HSEsol run on MgSnSi2O6, sheet (remark: doubtful) finished: ionization potential = 5.3 eV
r²SCAN+SOC run on Ti3Hf2C2N3 (R-3m), W substituting for Hf, 1 in 8 finished: density of states within about 0.4 eV of the Fermi level = 0.329 states/eV per atom
HISS run on trigonal Mg2ScPd2 (10-10) (P-3m1), 11.7 Å slab finished: work function = 3.8 eV
DFT-HSE06 run on trigonal Fe2Si (P-3m1), substitutional In impurity at the Si site (InSi), substituted fraction x = 1/12 (remark: doubtful: it includes the strain energy of another functional's geometry) finished: substitution energy = -0.3 eV
vdW-DF2 run on tetragonal Zr2Ti3VC6 (P4/mmm), substitutional Hf impurity at the Zr site (Hf_Zr), substituted fraction x = 1/8 finished: density of states within about 0.4 eV of the Fermi level = 0.296 states/eV per atom
r²SCAN+D3(BJ)-ATM run on tetragonal Mg3Y2 (110) (P4/mmm), 5.3 Å slab (remark: doubtful: it includes the strain energy of another functional's geometry) finished: surface energy = 1.0 J/m2
r²SCAN+rVV10 run on HfPtSi2 (Pmn21), (010) surface, 17.1 Å film (remark: doubtful: it includes the strain energy of another functional's geometry) finished: surface energy = 2.1 J/m2
HISS run on Ta7Nb9 (Pm-3m), neutral Ta vacancy (site 3 of 3), 32-atom cell finished: density of states within about 0.4 eV of the Fermi level = 0.933 states/eV per atom
DFT-r2SCAN run on tetragonal LiAg2PSe4 (I-42m) finished: electron effective mass = 0.21 m_e
DFT-r2SCAN run on D024 TiPt3 (P63/mmc), (0001) surface, 6.7 Å film finished: surface energy = 2.0 J/m2
HISS run on tetragonal Sc5Bi4Se (100) (I4/mmm), 8.3 Å slab finished: density of states within about 0.2 eV of the Fermi level = 0.317 states/eV per atom
rVV10 run on monoclinic Ga15Al9Se12P2S10 (Cm), two solute atoms near each other finished: interaction energy of the pair (negative for attraction) = -0.711 eV
r²SCAN+D4 run on monoclinic Bi2Sb2SeTe5 (P2/m) finished: formation energy = -0.2 eV/atom
DFT-PBEsol run on trigonal HgZn3Se4 (P3m1) finished: bulk modulus = 60 GPa
HSE12+SOC run on Ta3Mo5 (Im-3m) finished: computed band gap = 0.0 eV
BEEF-vdW run on tetragonal AuAg2SiSe4 (100) (I-42m), 14.4 Å slab finished: density of states within about 0.2 eV of the Fermi level = 0.532 states/eV per atom